Simulation summary

formula, system, method, remark, height above the adsorbate-free surface's top heavy atom [Å]
clean hexagonal La₂O₃(0001), "C atom (in C4F3; bonded to F and C, and to O of the surface; C-F 1.33 Å, C-C 1.46 Å, C-surface O 1.21 Å) of reacted hexafluorobutadiene (split into 3 × F (on La) and C4F3 (on La and O)), adsorbed at a surface density of 0.83 × 10¹⁴ per cm²", r2SCAN+rVV10, other products may be lower, 2.6
pristine iridium (111) substrate, "O atom (bonded to C; O-C 1.14 Å; one of 2 alike) of intact adsorbed dicobalt hexacarbonyl tert-butylacetylene, adsorbed at a surface density of 0.63 × 10¹⁴ per cm²", r2SCAN+rVV10, "partly dissociated, with a bond stretched by over 18%; at best metastable, as a reacted form is lower", 4.9